DFT results

Within r2SCAN+rVV10, Cd$_4$MnSe$_4$Te in I$\bar{4}$, No. 82 is found to have a calculated widest gap near the Fermi level of 0.877 eV and a calculated gap between filled and empty levels of 0.877 eV.
A Ge-on-Sb substitution (site 4 of 6) in ordered In$_{0.625}$Al$_{0.375}$Sb in Amm2, No. 38 (substituted fraction x = 1/16) was studied in HSE06, where its calculated widest gap near the Fermi level equals 0.784 eV and its calculated gap between filled and empty levels equals 0.000 eV.